compound; space group; system; functional; root-mean-square displacement of Cu along one axis at 0 K by HSE06 [Å]; root-mean-square displacement of Cu along one axis at 298 K by HSE06 [Å]
RbCuS; P63/mmc; element: Cu; harmonic phonons in HSE06 (as a correction to r2SCAN's); 0.0507; 0.114